Calculated properties

B2GP-PLYP-D3(BJ)//ωB97X-D3(BJ) predicts that the gas-phase ion-pair formation e⁻ + SnHEt → SnH⁻ + C2H5⁺ + e⁻ (remark: not checked against measurements) has a 0 K thermochemical limit for the reaction of 9.10 eV.

r²SCAN-D4//ωB97X-D3(BJ) predicts that the gas-phase dissociative electron attachment e⁻ + InMe2(vinyl) → InMe2 + C2H3⁻ (remark: not checked against measurements) has a 0 K thermochemical limit for the reaction of 2.30 eV.

r²SCAN-D4//ωB97X-D3(BJ) predicts that the gas-phase ion-pair formation e⁻ + SiCl(NH3) → SiCl⁻ + NH3⁺ + e⁻ (remark: not checked against measurements) has a 0 K thermochemical limit for the reaction of 9.52 eV.

r²SCAN-D4//ωB97X-D3(BJ) predicts that the gas-phase dissociative electron attachment e⁻ + CuCp(PF3) → Cu(PF3)⁻ + Cp (remark: not checked against measurements) has a 0 K thermochemical limit for the reaction of 2.53 eV.

CCSD(T)//ωB97X-D3(BJ) predicts that the gas-phase dissociative electron attachment e⁻ + Ru(OMe)2 → Ru(OMe)⁻ + OCH3 (remark: not checked against measurements; a ground state's spin is unsure) has a 0 K thermochemical limit for the reaction of 2.44 eV.

r²SCAN-D4//ωB97X-D3(BJ) predicts that the dipolar dissociation (DD) channel e⁻ + NCO → [CN]⁻ + O⁺ + e⁻ (gas phase) (parent molecule: the neutral radical of the isocyanato ligand) (remark: not checked against measurements) has a 0 K thermochemical limit for the reaction of 16.12 eV.

B2GP-PLYP-D3(BJ)//ωB97X-D3(BJ) predicts that the gas-phase dissociative ionization e⁻ + ScHEt2 → ScEt2⁺ (rearranged) + H + 2 e⁻ (remark: not checked against measurements) has a 0 K thermochemical limit for the reaction of 8.47 eV.

PBE0-D3(BJ)//ωB97X-D3(BJ) predicts that the electron-impact fragmentation of CH2FCl gas into the cation CH2F⁺ and the atomic anion Cl⁻ (remark: not checked against measurements) has a 0 K thermochemical limit for the reaction of 9.20 eV.

ωB97M-V//ωB97X-D3(BJ) predicts that the gas-phase dissociative electron attachment e⁻ + C6H6 → Ph⁻ + H (parent molecule: benzene) (remark: not checked against measurements) has a 0 K thermochemical limit for the reaction of 3.71 eV.

CCSD(T)//ωB97X-D3(BJ) predicts that the gas-phase dissociative electron attachment e⁻ + BBr2(SH) → BBr2 + SH⁻ (remark: not checked against measurements) has a 0 K thermochemical limit for the reaction of 2.17 eV.

PBE0-D3(BJ)//ωB97X-D3(BJ) gives the gas-phase dissociative ionization e⁻ + YCl3(NHMe2) → YCl2(NHMe2)⁺ + Cl + 2 e⁻ (remark: not checked against measurements) a 0 K thermochemical limit for the reaction of 11.06 eV.

r²SCAN-D4//ωB97X-D3(BJ) predicts that e + Ir(CO)2 → CO + Ir(CO)+ + 2e (dissociative ionization, gas phase) (remark: not checked against measurements) has a 0 K thermochemical limit for the reaction of 10.99 eV.

PBE0-D3(BJ)//ωB97X-D3(BJ) gives the gas-phase dissociative ionization e⁻ + Mo(O)MeCl → Mo(O)Me + Cl⁺ + 2 e⁻ (remark: not checked against measurements) a 0 K thermochemical limit for the reaction of 17.60 eV.

CCSD(T)//ωB97X-D3(BJ) predicts that dissociative ionization of gas-phase SeO2Cl by electron impact to give SeO2⁺ + Cl + 2e⁻ (remark: not checked against measurements) has a 0 K thermochemical limit for the reaction of 12.18 eV.

PBE0-D3(BJ)//ωB97X-D3(BJ) gives electron ionization of gaseous Fe(CO)4(NH3) with neutral loss of Fe(CO)4 to leave NH3⁺ and 2 free electrons (remark: not checked against measurements; the double hybrid and the other functionals disagree; a ground state's spin is unsure) a 0 K thermochemical limit for the reaction of 10.93 eV.

B2GP-PLYP-D3(BJ)//ωB97X-D3(BJ) gives gas-phase negative ion formation via e⁻ + MoOBr3 → MoBr3⁻ + O (remark: not checked against measurements) a 0 K thermochemical limit for the reaction of 3.85 eV.